DFT results

| formula | space group | case | method | electron affinity [eV] | measured |
|---|---|---|---|---|---|
| (101) chalcopyrite AgInSe₂ surface | I4̄2d | Se termination above In, Se and In, from the bulk band edges | HSE06 | 5.07 | - |
| (011̄1) Hf₂N₂S surface | P3̄m1 | N termination above Hf, from the bulk band edges | HSE06 | 3.83 | - |
| (110) BiS₂ surface | C2/m | Bi termination above S, from the bulk band edges | HSE06 | 3.66 | - |
| (101̄4) calcite CaCO₃ surface | - | O termination above CaCO, from the bulk band edges | HSE06 | 0.35 | - |
| (001) scheelite-type SrMoO₄ surface | - | 2 O termination above SrMo, from the bulk band edges | r2SCAN | 3.34 | - |
| AuSc3O6 | P-1 | (110) surface, ending in O over O and O, from the bulk band edges | HSE06 | 3.96 | - |
| (010) GaNbO₄ surface | C2/m | GaNbO₄ termination above GaNbO₄, from the bulk band edges | r2SCAN | 3.41 | - |
| (001) C₁₈H₂₀N₄NiO₆ surface | P1̄ | H termination above H, C, H, N, 2 C, CH, 2 C and N, from the bulk band edges | r2SCAN+rVV10 | 0.22 | - |
| (100) Ag₂SiS₃ surface | P2₁/c | Ag termination above S, from the bulk band edges | HSE06 | 3.61 | - |
| (101) Bi₂TiO₅ surface | Pnma | O termination above Ti and 2 O, from the bulk band edges | HSE06 | 2.41 | - |
| Rb2LiGaF6 | R-3m | (0001) surface, ending in half a plane of Li over Rb, from the bulk band edges | r2SCAN | -0.06 | - |
| (101̄) SrMo₃O₆(PO₄)₂ surface | P2₁/m | O termination above MoO₃, from the bulk band edges | r2SCAN+U | 3.97 | - |
| (130) LuAlO₃ surface | Imma | half a layer of LuO termination above O, from the bulk band edges | r2SCAN | 1.18 | - |
| (010) CaCTeO₅ surface | Pbca | O termination above Te, from the bulk band edges | r2SCAN | 2.78 | - |
| (102̄) AgPO₃ surface | P2₁/c | O termination above O and AgO, from the bulk band edges | HSE06 | 4.00 | - |
| (101̄1) hexagonal Y₂O₃ surface | P3̄m1 | half a layer of O termination above Y, from the bulk band edges | HSE06 | 1.10 | Y2O3 (Ia-3): electron affinity = 1.84 eV |